Calculated properties

formula  symmetry  theory  remark  result
monoclinic Ga2Ni2O5  P2_1/m  r2SCAN+U  -  maximum magnetic moment on an individual atom 1.66 μB; μ_0M 0.00 T; energy change from FM to the most stable non-FM ordering -100 meV per magnetic atom
tetragonal VMg2O3  I4/mmm  r2SCAN+U  -  maximum magnetic moment on an individual atom 2.18 μB; μ_0M 0.00 T; energy change from FM to the most stable non-FM ordering -199 meV per magnetic atom
trigonal Gd3O4  P-31m  r2SCAN meta-GGA  -  maximum magnetic moment on an individual atom 6.85 μB; μ_0M 0.00 T; energy change from FM to the most stable non-FM ordering -13 meV per magnetic atom
Sr5CoP4  P-1  r2SCAN meta-GGA  the magnetic order is undecided  maximum magnetic moment on an individual atom 0.79 μB; μ_0M 0.03 T; absolute value of the spin polarization at E_F 33 %; energy change from FM to the most stable non-FM ordering 1 meV per magnetic atom